Computed values

With PBE0@PBE, we obtain for In$_2$Ga$_2$SSe$_3$ [P3m1, #156] (+2% (0001) biaxial strain, out-of-plane dimension fixed) a calculated E$_g$ of 1.09 eV.

With r2SCAN0, we obtain for NaLiSO [P3m1] a calculated E$_g$ of 2.40 eV.